{"compound": "Ti4Ta2In", "space_group": "C2/m", "method": "DFT (r2SCAN)", "Ti-projected spin moment magnitude from a calculation with spin-orbit coupling [Bohr magnetons]": 0.98, "total spin moment M_spin with spin–orbit coupling (SOC) [μB per formula unit]": 4.89}
{"compound": "Pd2Te", "space_group": "Pnma", "method": "DFT (r2SCAN)", "mean atoms-in-molecules (AIM) charge on Pd [e]": -0.13, "mean atoms-in-molecules (AIM) charge on Te [e]": 0.26}